Calculated properties

| crystal | system | theory | shortest Sn-Mo distance [Å] | Bader charge of the Sn solute [e] | expansion normal to the boundary, relative to the clean one [Å] |
|---|---|---|---|---|---|
| Sn at the Σ11 (332)[1-10] symmetric tilt grain boundary in bcc Mo | substituting for Mo, 4.3 solute atoms per nm² | r2SCAN meta-GGA | 2.74 | -0.14 | 0.12 |